First-principles data

According to PBE, a nanosheet of indium monosulfide (InS) (in the InSe lattice) has a VBM depth below vacuum of 6.13 eV.